With AM05, we obtain for monoclinic Pd4AgO8(110) [C2/m] (5.2 Å thick layer) a work function Φ of 6.18 eV.

Calculations on the (11-20) surface of Au2GeSb [R-3m] (5.9 Å film) with DFT-HSE06 yield a work function Φ of 4.74 eV.